Calculated properties

KGaSiS$_4$ (space group I-4, No. 82); DFT-r2SCAN; mean atomic volume 24.9 A^3/atom
LuC$_3$O$_6$H$_3$ (space group R3m, No. 160); DFT-PBEsol; static k value 7.7
Mg-Ca compound Mg$_3$Ca (space group Fm-3m, No. 225), at the lattice parameters of Mg$_3$La; rSCAN; D(E) averaged from about 0.2 eV below to about 0.2 eV above E$_F$ 0.539 states/eV per atom; average v$_F$ 6.798 10⁵ m/s
wolframite-type scandium tantalate, +1.5% biaxial strain parallel to (010); HSE12s; softest optical mode frequency at q = 0 (negative if unstable) 120.1 1/cm